Calculated properties

| crystal | symmetry | method | remark | E_mix (ref. KAlS2 and KAlSe2, both C2) [meV/atom] |
|---|---|---|---|---|
| K2Al2Se3S | P1 | HSE06 | doubtful: it includes the strain energy of another functional's geometry | 4.203 |
| KAlSeS | C2 | LDA | doubtful: it includes the strain energy of another functional's geometry | 6.331 |